low-k organosilicate glass (SiCOH) with a 1:1 CH3:Si ratio (Si22C22O33H66 supercell), one He atom, at rest in the lowest-energy site of one cell, centered 2.4 Å from the nearest atom of the pristine glass, shortest contact He–H 2.50 Å | r2SCAN+rVV10 (remark: the glass is a bond-switching model) | He Bader charge -0.01 e | Δr_max of the host atoms 0.11 angstrom | host strain energy 0.00 eV
dissociative electron attachment to gas-phase SiCl(OH) producing SiCl⁻ and OH | CCSD(T)//ωB97X-D3(BJ) (remark: not checked against measurements) | thermochemical threshold Eth(0 K) 4.08 eV
NaTaO3 crystallizing in the ilmenite structure type, fully relaxed | HSE06 on r2SCAN+rVV10 geometries (remark: not checked against measurements; the ilmenite-type cell's phonons weren't tested) | relative energy (perovskite = 0) 65.1 meV per formula unit
the reaction SiF(CH3)2* → Si(CH3)2* + F* on Ir(111) | harmonic transition-state theory on optB88-vdW//rev-vdW-DF2 (remark: the same calculation in rev-vdW-DF2 missed its lab check on barriers) | log10(kf/s⁻¹) at 200 °C -1.2 | log10(kf/s⁻¹) at 300 °C 1.3 | log10(kf/s⁻¹) at 400 °C 3.0 | log10 of the reverse rate constant in s⁻¹ at 300 °C, per site at unit coverages 10.2